First-principles data

- ordered Cd0.25Zn0.75Se (I-42m): HSE06 cell volume per atom 24 A^3/atom
- Pd5Au2Al (I4/mmm): vdW-DF near-Fermi-level density of states (DOS, window half-width ≈ 0.4 eV) 0.660 states/eV per atom
- Heusler HfNi2Al (Fm-3m): r2SCAN+SOC near-Fermi-level density of states (DOS, window half-width ≈ 0.4 eV) 0.640 states/eV per atom
- Ag8As (I4/mmm), (100) face, thickness t = 4.3 Å: PBEsol (remark: doubtful) near-Fermi-level density of states (DOS, window half-width ≈ 0.2 eV) 0.412 states/eV per atom
- CsRbHgTe (F-43m), Sb incorporated on the Te sublattice (Sb_{Te}), substitution level 1/8: r2SCAN total spin moment ms of the cell 1 Bohr magnetons
- CuAlTe2 (I-42d), Na substituting for Al, 1 in 8: r2SCAN+rVV10 theoretical width of the largest electronic gap close to EF 1.533 eV, theoretical energy gap between occupied and unoccupied states 0.000 eV; vs measured: undoped CuAlTe2 (I-42d): band gap = 2.06 eV (approximate)
- FeIrB, thin (100)-oriented layer, ~8 Å thick, indexed on the ordered crystal's axes: HSE06 total magnetic moment per atom 1.0 Bohr magnetons per atom
- ordered Mg0.25Cd0.5Zn0.25S (R3m), (11-20) face, thickness t = 8.0 Å: r2SCAN valence band maximum below the vacuum level 6.4 eV